Calculated properties

crystal & system & method & remark & net force on the projectile [eV/Å] & separation between the projectile and its nearest O neighbour [Å] & depth of the impinging particle referenced to the topmost atom of the host (positive downwards) [Å] \\
\hline
α-quartz SiO2(0001) with 9.7 geminal silanols per nm², after adding 2.8 HF per nm² & one impact of a neutral 25 eV Ar atom, incident along the normal, aimed at a point 0.1 Å from the highest Si atom, on a line that passes 1.57 Å from H 1.6 Å above the top and 1.78 Å from O 1.6 Å above the top, slab at 0 K, at the moment of the greatest force on the projectile & r2SCAN molecular dynamics & one trajectory, not a mean & 18.5 & 1.81 & -0.87 \\